First-principles data

At the vdW-DF-cx level, a neutral Si vacancy (site 3 of 4) in TiNbSi4 (space group Amm2) (30-atom cell, from the pure elements) (remark: doubtful: it includes the strain energy of another functional's geometry) shows a ΔE_f of 0.68 eV.
At the r²SCAN level, a neutral O interstitial in TaNb2N3 (space group P-6m2) (under +1.5% of biaxial strain in the (0001) plane, 24-atom cell, from the pure elements) (remark: doubtful: it includes the strain energy of another functional's geometry) shows a ΔE_f of 0.30 eV.
According to SevenNet-l3i5 (machine-learned potential), a neutral Se-on-Ru antisite in RuSeTe (space group Pmn21) (24-atom cell, from the pure elements) has a ΔE_f of 1.76 eV.
According to GGA-PBE, a neutral lutetium self-interstitial (Lu_i) in LuO8Ta2Y (space group P2) (24-atom host supercell, chemical potentials taken from the elemental phases) (remark: doubtful) has a ΔE_f of 2.60 eV.